Simulation summary

SnNbGe2 (P-4m2, tetragonal) by DFT-LDA (remark: doubtful: it includes the strain energy of another functional's geometry) → formation energy 0.58 eV per atom
Ga3As2Sb (I-4m2, tetragonal) by DFT-LDA → formation energy -0.24 eV per atom
Sn2Ge3Si3 (P3m1, trigonal) by DFT (PBEsol) → formation energy 0.09 eV per atom
MoSSe, ultrathin sheet by DFT (PBE) → formation energy -0.78 eV per atom
HfTaC2 (Cm) by rSCAN (remark: doubtful: it includes the strain energy of another functional's geometry) → formation energy -0.98 eV per atom
Cd2Zn2S3Se (P3m1, trigonal) by DFT (PBEsol) → formation energy -0.64 eV per atom
Ti2TaCu3 (P3m1) by DFT-LDA → formation energy 0.15 eV per atom
BaCu2PAs (P4mm, tetragonal) by PET-OMAD-S (machine-learned potential) → formation energy -0.33 eV per atom